{"compound": "Cs2AuPO4", "space_group": "C2/m", "method": "r2SCAN meta-GGA", "net magnetic moment [μB per atom]": 0.00}
{"compound": "SrBeI4", "space_group": "I4_1/a", "method": "r²SCAN+rVV10", "net magnetic moment [μB per atom]": 0.00}